First-principles data

With SG4, we obtain for TlIrTe2 in P-3m1 an incompressibility of 57 GPa.
With PBEsol, we obtain for InCu2Rh in #119 (lattice parameters set to RhZn2In values) a ρ0λ within the basal plane of 12.00 10⁻¹⁶ Ω m² and a (ρλ)_c of 7.520 10⁻¹⁶ Ω m².
With LAK, we obtain for Al4NP2Bi in #115 a formation energy of -0.4 eV/atom.
Calculations on AlGa4N5 in #82 with r2SCAN yield a lowest zone-centre optic mode frequency (negative when imaginary) of 198.3 1/cm.
With PBEsol+D3(BJ), we obtain for Ca2NF in Fd-3m (remark: doubtful: it includes the strain energy of another functional's geometry) a formation energy of -2.3 eV/atom.
Calculations on Zn4AgAu3 in #166 with r2SCAN yield a lowest zone-centre optic mode frequency (negative when imaginary) of 38.93 1/cm.
Calculations on Ru4GeSi3 in #146 (P = 8 GPa) with PET-OMat-S (machine-learned potential) yield an average κL at room temperature of 7.193 W m⁻¹ K⁻¹, a lattice thermal conductivity perpendicular to the c axis at room temperature of 7.000 W m⁻¹ K⁻¹, a c-axis lattice thermal conductivity at room temperature of 7.579 W m⁻¹ K⁻¹ and a κl,avg (300 K, no isotope scattering) of 7.320 W m⁻¹ K⁻¹.
With HSE06+BSE, we obtain for RbHI2 in #15 (lattice parameters set to CsHI2 values) a ground-state direct-exciton binding energy of 1.376 eV, an E_opt (first bright exciton) of 3.694 eV and a n(589 nm) with excitonic effects of 2.026.
With HSE12, we obtain for AlInHf4 in #187 a lowest zone-centre optic mode frequency (negative when imaginary) of 66.12 1/cm.
Calculations on GaAlY6N2 in #225 (under +2.25% shear between [110] and [001]) with HSE06 (remark: without LO-TO splitting) yield a top zone-centre optical mode of 441 1/cm.
Calculations on Ta2Zr5 in I4/mmm with PBEsol yield an elastic constant C33 of 115.8 GPa, an elastic constant C44 of 49.02 GPa, a νH of 0.360, an aggregate compressional wave velocity VP of 4.072 km s⁻¹, an isotropic aggregate VS of 1.903 km s⁻¹ and a Debye temperature from elastic constants of 231.6 K.
With PBEsol, we obtain for Ca2BaS3 in #71 a formation energy of -2.1 eV/atom.